Simulation summary

r2SCAN+rVV10 run on Ag24RuP7Te32 [P1] finished: net magnetic moment μ = 0.05 Bohr magnetons per atom
r2SCAN meta-GGA run on HfZr5N5 [C2/m], interstitial nickel finished: binding energy of a single interstitial Ni atom = -1.19 eV, partial atomic volume of a single added Ni atom = 9.8 Å^3, net spin moment change of the simulation cell after inserting one nickel atom = 0.00 μB
r2SCAN+U run on Ca2Nd2FeNb3O14 [P2/c], interstitial Zn (remark: 4f moments left out) finished: binding energy of a single interstitial Zn atom = -1.38 eV, voltage for inserting one zinc atom = -0.69 V, partial atomic volume of a single added Zn atom = 17.1 Å^3, net spin moment change of the simulation cell after inserting one zinc atom = 0.00 μB
r2SCAN+rVV10 run on Ti4CN3(01-18) surface [R-3m] finished: workfunction = 3.10 eV